Computed values

[PET-OMat-S (machine-learned potential)] TiW2Ir (P42/mmc): lowest q = 0 optical phonon frequency ν_opt (minus sign if imaginary) = 94.77 cm-1
[DFT (r2SCAN)] AgCd₂GaSe₄ (I-42m, No. 121): formation energy from the elements = -0.65 eV per atom